AlN (space group Fm-3m), (110) surface, 12.9 Å film by PBE0@PBE -> electron affinity 2.83 eV; vs measured: AlN (wurtzite, P63mc): electron affinity = 1.9 eV (298 K)
WMoS$_2$Se$_2$ (space group Cm), sheet, 1 layer by DFT-LDA (remark: doubtful) -> electron affinity 3.87 eV